MACE-MPA-0+D3(BJ) (machine-learned potential) predicts that a neutral In antisite on the Ta site (InTa) in wolframite indium orthotantalate (relative to the pure elements, supercell of 24 atoms) has a formation enthalpy of 8.4 eV.

WC gives the (110) surface of TaNbC2 (P4/mmm) (8.9 Å film) an electron work function of 3.6 eV.

PBEsol predicts that the (111) surface of antifluorite Li2Te (Fm-3m) (14.9 Å film) has an ionization potential of 4.5 eV.

PBEsol predicts that SnSiO₄ (Pc) (remark: doubtful) has a hole effective mass (harmonic mean over directions) of 4.913 m0.

CHGNet 0.3.0 (machine-learned potential) gives the (100) surface of SnGeO4 (I-4m2) (5.9 Å film) a surface energy per unit area of 0.5 J m⁻².

r2SCAN gives a (110) slab of NiCu₅ (C2/m) (9.8 Å thick layer) an electron work function of 4.5 eV.

r2SCAN predicts that a neutral Ca antisite on the Hg site (CaHg) in CaHg (Cmmm) (+1% biaxial strain in the (110) plane, 32-atom supercell) (remark: doubtful) has a density of states N(E) averaged over approximately EF ± 0.4 eV of 0.580 states/eV per atom.

r2SCAN+D3(BJ) gives an As atom occupying a Te lattice site (AsTe) (site 1 of 4) in BiSb₃Se₂Te₄ (Cm) (sublattice concentration 1/12) (remark: doubtful: it includes the strain energy of another functional's geometry) a substitutional energy of 0.9 eV.

r2SCAN gives Ge₃Si₅ (Amm2) a lattice parameter a of 3.905 angstrom, a unit-cell parameter b of 7.809 angstrom, a cell parameter along the c axis of 11.02 angstrom, a mass per unit volume of 3.540 g/cc, a mean nearest-neighbour distance of 2.376 angstrom and an average distance d_avg from Ge to the 4 nearest atoms of 2.409 angstrom.

PBE+D3 gives a (110) slab of cubic dirubidium selenide (5.7 Å thick layer) an ionization potential of 3.2 eV.

PBE+D3(BJ) gives SnPtS₄ (C2/m) an electron band mass of 0.40 m0.

optB88-vdW predicts that a neutral N vacancy (next to 6 W) in TaW2N3 (P-6m2) (24-atom cell, from the pure elements) (remark: doubtful: it includes the strain energy of another functional's geometry) has a formation enthalpy of 0.1 eV.

PBEsol gives a (001) slab of orthorhombic molybdenum monoboride (7.7 Å thick layer) an electron work function of 4.4 eV.

SCAN gives MgCdGe₂As₄ (I4̄) an enthalpy of formation of -0.2 eV atom⁻¹.

PBEsol predicts that Si substituting for Ge in Ni2Ge (P63/mmc) (1 in 12) has a substitutional energy of -0.7 eV.

HSE03 predicts that a (100) slab of TiSnO₄ (I4̄m2) (3.8 Å thick layer) has an ionization potential of 8.6 eV.